Calculated properties

formula & space group & case & functional & remark & specific surface energy [J m⁻²] \\
\hline
PS$_2$Y$_3$ & P$\bar{3}$m1 & (11$\bar{2}$0) surface, slab thickness = 7.8 Å & MS-PBEl & doubtful: it includes the strain energy of another functional's geometry & 1.2 \\
Y3AsS2 & P-3m1 & (11-20) surface, 9.8 Å film & PET-MAD-S 1.6 (machine-learned potential) & - & 1.3 \\
HfInSe$_2$ & R3m & (11$\bar{2}$0) surface, slab thickness = 7.2 Å & MS0 & doubtful: it includes the strain energy of another functional's geometry & 0.5 \\
B$_2$Ni$_5$Zr & Immm & (100) surface, slab thickness = 8.4 Å & DFT (LDA) & doubtful: it includes the strain energy of another functional's geometry & 3.1 \\
Mg$_2$Sn$_2$Sr & P4/nmm & (100) surface, slab thickness = 7.1 Å & HISS+SOC & doubtful: it includes the strain energy of another functional's geometry & 0.6 \\
BaO$_6$RuV & P312 & (11$\bar{2}$0) surface, slab thickness = 7.7 Å & DFT-PBEsol & not the ground state & 0.3 \\
AlScTiZr & P4/nmm & (100) surface, slab thickness = 10.4 Å & r²SCAN+SOC & - & 1.6 \\
ordered Mg$_{0.5}$Zn$_{0.5}$S & I$\bar{4}$2d & (110) surface, slab thickness = 3.9 Å & r²SCAN+D4 & - & 0.6 \\
Fe$_3$Pt & P6$_3$/mmc & (0001) surface, slab thickness = 10.6 Å & MEAM (force field) & - & 2.3 \\
CoRu$_3$ & P6$_3$/mmc & (10$\bar{1}$0) surface, slab thickness = 9.1 Å & vdW-DF-C09 & - & 3.6 \\
KLuO2 & R-3m & (11-20) surface, 10.1 Å film & MACE-MPA-0 (machine-learned potential) & - & 1.0 \\
Au$_2$GaTe$_3$ & Cc & (010) surface, slab thickness = 6.6 Å & r²SCAN+SOC & doubtful: it includes the strain energy of another functional's geometry & 0.3 \\